At the OFR2 level, Sc2AuO2 [I4/mmm, #139] shows a mean density of states in a window of roughly ±0.2 eV centred on E_F of 0.163 states/eV per atom.
At the r2SCAN meta-GGA level, ordered LaW2Si0.5Ge1.5C [I4mm, #107] shows an E_f of -0.38 eV atom⁻¹.
According to HISS, SrMgPdSnGe [C222_1, #20] has a mean density of states in a window of roughly ±0.4 eV centred on E_F of 0.312 states/eV per atom and an energy of mixing ΔE_mix (reference states: SrMgPdGe2 and SrMgPdSn2, both in space group I-4m2) of 5.279 meV per atom.
According to DFT (PBEsol), IrCoGeSi [Pmn2_1, #31] (at the lattice parameters of IrPdGeSi) has a mean density of states in a window of roughly ±0.2 eV centred on E_F of 0.813 states/eV per atom.